Q: What does GW (G0W0 from HSE06) give for a neutral native oxygen interstitial (O<sub>i</sub>) in Ga<sub>4</sub>CdO<sub>7</sub> [C2/c, monoclinic] (calculated in a cell of 24 atoms)?
A: The calculated widest band gap in the vicinity of the Fermi level is 4.647 eV and the calculated energy gap between occupied and unoccupied states is 4.647 eV.